vdW-DF3-opt1 run on AgAuSn [F-43m] finished: bulk modulus = 86 GPa
MACE-MPA-0 (machine-learned potential) run on LaV₂Si₂C [P4/mmm, #123] finished: elastic constant C44 = 87.09 GPa, Poisson's ratio (Hill average) = 0.249, longitudinal speed of sound in a polycrystal = 6.943 km/s, transverse speed of sound in a polycrystal = 4.015 km/s, elastic Debye temperature = 531.2 K